Simulation summary

* Pt<sub>2</sub>GeSi(100) slab in #31, 9.1 Å thick layer: rSCAN density of electronic states g(E) within roughly 0.2 eV on either side of the Fermi level 0.382 states/eV per atom
* PtPdSi2 in P21/m, (010) surface, 3.6 Å film: vdW-DF-cx density of electronic states g(E) within roughly 0.2 eV on either side of the Fermi level 0.622 states/eV per atom
* TiSnS<sub>2</sub>Se<sub>2</sub> in #8, 2D sheet, 1-layer: rev-vdW-DF2 density of electronic states g(E) within roughly 0.2 eV on either side of the Fermi level 0.211 states/eV per atom
* Li<sub>5</sub>In<sub>4</sub>(10-10) slab in #164, 8.2 Å thick layer: DFT-LDA (remark: doubtful: the cells may differ in a second way, such as a distortion that only some of them made, so their differences needn't come from the stated change) density of electronic states g(E) within roughly 0.2 eV on either side of the Fermi level 0.330 states/eV per atom
* PdTeSe(11-20) slab in #156, 7.9 Å thick layer: GGA-PBEsol density of electronic states g(E) within roughly 0.2 eV on either side of the Fermi level 0.549 states/eV per atom
* PdPb<sub>2</sub>(100) slab in #140, 10.5 Å thick layer: GGA-PBEsol density of electronic states g(E) within roughly 0.2 eV on either side of the Fermi level 0.657 states/eV per atom
* In3AsSb2 in P-3m1, (10-10) surface, 10.6 Å film: r²SCAN (remark: doubtful) density of electronic states g(E) within roughly 0.2 eV on either side of the Fermi level 0.362 states/eV per atom
* Ru<sub>2</sub>Rh in #63: GGA-PBE density of electronic states g(E) within roughly 0.2 eV on either side of the Fermi level 0.830 states/eV per atom